DFT results

Compound & Symmetry & Case & Method & Remark & Result \\
\hline
unsupported 6-cation-layer ZrO2 (001) slab cleaved from the tetragonal P42/nmc phase & - & indexed on a 3.6 × 3.6 × 5.2 Å cell, with 1 × (O replaced by NH) on each face per 26 Å² cell & LDA on r2SCAN+rVV10 geometries & not checked against measurements; sensitive to the arrangement of H & magnitude of the difference between its faces' vacuum levels 0.00 eV \\
bare (110) face of RuAl & - & O atom (in C2H5O; bonded to C, and to Al and Ru of the surface) of reacted Si(OEt)4 (split into C6H15O3Si (on Al and Ru) and C2H5O (on Al and Ru)), coverage 1.00 per nm² & r2SCAN ΔSCF on r2SCAN+rVV10 geometries & not checked against measurements; other products may be lower & core-level O 1s binding-energy shift (relative to O bonded to C and Si in gaseous Si(OEt)4, after adding the adsorbate-free surface's work function) -1.65 eV; initial-state part of the O 1s shift (relative to O bonded to C and Si in gaseous Si(OEt)4, after adding the adsorbate-free surface's work function) 1.50 eV; final-state (screening) part of the O 1s shift (relative to O bonded to C and Si in gaseous Si(OEt)4, after adding the adsorbate-free surface's work function) -3.15 eV \\
clean Co(0001) & - & surface Co atom (bonded to 9 Co, and to O of the adsorbate; level with the adsorbate-free surface's top heavy atom; one of 3 alike) beside the adsorbed product of the step MoOCl4 → MoOCl3* + Cl*, coverage 1.19 per nm² & PBEsol ΔSCF on r2SCAN+rVV10 geometries & its lab check passed, but had no case like this; its calibration, in a metal, may not carry over; the product may have lower forms; about the mean of a spin-split line & core-level Co 2p3/2 binding energy (from the Fermi level, calibrated to one measured line) 778.24 eV \\
Nd-substituted polar orthorhombic HfO2 with Nd on 6.25% of cation sites and 1.56% of the O sites vacant to compensate it & - & (111) film at +2% biaxial strain, one quasi-random Hf30Nd2O63 cell, single domain, axis 1 the long one and 3 along the polarization as counted from fluorite & r2SCAN+rVV10 & - & clamped-ion piezoelectric constant e33 0.56 C/m²; internal-strain part of the piezoelectric constant e33 -2.18 C/m²; clamped-ion elastic constant C33 421 GPa \\
Si–H bond-breaking reaction of Si(OSiH3)3–H, a cluster model for native SiO_x on Si, with OH⁻(aq) & - & 3 further explicit waters, etchant at 1 mol/L, associative path & LC-ωPBE-D3(BJ)/SMD//B3LYP-D4 & this method missed its lab check & Gibbs energy barrier at 25 °C (largest rise from the reactants or any minimum reached first) 51.9 kJ/mol; log10 of the Eyring rate per bond in s⁻¹ (25 °C, 1 mol/L of etchant) 3.7 \\
B32 LiCd & - & r2SCAN structure & r2SCAN & - & mean Fermi velocity 11.5 ×10⁵ m/s \\
bare (110) face of NiAl & - & F atom (bonded to Si, and to Al of the surface; one of 2 alike) of intact adsorbed SiF4, coverage 1.08 per nm² & r2SCAN ΔSCF on r2SCAN+rVV10 geometries & not checked against measurements; partly dissociated, with a bond stretched by over 18% & core-level F 1s binding-energy shift (relative to F bonded to Si in gaseous SiF4, after adding the adsorbate-free surface's work function) -4.68 eV; initial-state part of the F 1s shift (relative to F bonded to Si in gaseous SiF4, after adding the adsorbate-free surface's work function) -0.88 eV; final-state (screening) part of the F 1s shift (relative to F bonded to Si in gaseous SiF4, after adding the adsorbate-free surface's work function) -3.80 eV \\
the gas-phase dissociative ionization e⁻ + RhCp(C2H4)2 → Rh(C2H4)2⁺ + Cp + 2 e⁻ & - & - & ωB97M-V//ωB97X-D3(BJ) & not checked against measurements; a ground state's spin is unsure & thermochemical threshold energy at 0 K 10.29 eV \\
single F-for-O substitution in amorphous-phase Ga2O3 & - & at an O site originally bonded to Ga at 1.81 Å, Ga at 1.89 Å, Ga at 1.90 Å & HSE06 & a learned potential made the glass; not checked against measurements; one site in one model; the ion has left its site, so it's more like an interstitial near a neutral vacancy & transition level below conduction band (+1/-1) 0.21 eV \\
CaAu2Ge2 & I4/mmm & r2SCAN structure & LAK + Boltzmann transport with a constant mean free path & not checked against measurements & transverse orbital magnetoresistance Δρ/ρ (averaged over three axes, with field times mean free path at 100 T nm) 0.84 %; transverse orbital magnetoresistance Δρ/ρ (averaged over three axes, with field times mean free path at 1000 T nm) 25 %; longitudinal orbital magnetoresistance Δρ/ρ (averaged over three axes, with field times mean free path at 100 T nm) 0.25 %; longitudinal orbital magnetoresistance Δρ/ρ (averaged over three axes, with field times mean free path at 1000 T nm) 8.2 % \\
the gas-phase dissociation CrO3 → CrO2 + O & - & - & PBE0-D3(BJ)//ωB97X-D3(BJ) & not checked against measurements; the double hybrid and the other functionals disagree & bond dissociation energy at 0 K 3.96 eV \\
gas-phase reaction Ti(C5Me5)(OMe)3 + HF → TiF(OMe)3 + C5Me5H & - & - & PBE0-D3(BJ) & - & magnitude of the transition state's imaginary frequency 632 cm-1; F-H distance in the transition state (breaking bond) 1.141 Å; Ti-C distance in the transition state (breaking bond) 3.427 Å; C-H distance in the transition state (forming bond) 1.393 Å; Ti-F distance in the transition state (forming bond) 2.090 Å \\
dissociation of adsorbed NiI2 into adsorbed NiI and an adsorbed I atom on Ni-terminated δ-Ni2Si(100) (axes b < a < c) & - & - & optB88-vdW//rev-vdW-DF2 & the same calculation in rev-vdW-DF2 missed its lab check; no saddle, as the path falls straight to the products; the top lies below the separated reactants or products & energy of the proposed path's top above the adsorbed reactant -0.09 eV \\
SiMe3(NMe2) adsorbed on Mo(110), with half a layer of O in threefold hollows (2×1) & - & coverage 0.89 per nm², intact & r2SCAN+rVV10 & - & deformation energy of the surface 0.19 eV; deformation energy of the adsorbate 0.33 eV; interaction energy of the deformed adsorbate and surface -1.44 eV; nonlocal dispersion term of the adsorption energy -0.68 eV \\
a-TiO2 (4.1 OH/nm²) & - & reaction O-H* + MoO2Cl2 → O-MoO2Cl* + HCl at a full inhibitor layer of butanethiol (bound by BuSH + OH* → C4H9S* + H2O; 2.7 per nm²), less one molecule per cell,, 1.46 nm² cell & r2SCAN+rVV10 & one patch of a glass that a learned potential made & Bader charge of the reacting O atom at the transition state -1.12 e; Bader charge of the reacting H atom at the transition state 0.48 e; Bader charge of the reacting Mo atom at the transition state 2.59 e; Bader charge of the reacting Cl atom at the transition state -0.47 e \\
a free-standing (11-20) film of 10 cation layers cut from wurtzite (P63mc) AlN & - & with 1 NH3 taken up on each face per 27 Å² cell & LDA on r2SCAN+rVV10 geometries & not checked against measurements; sensitive to the arrangement of H & magnitude of the difference between its faces' vacuum levels 0.00 eV \\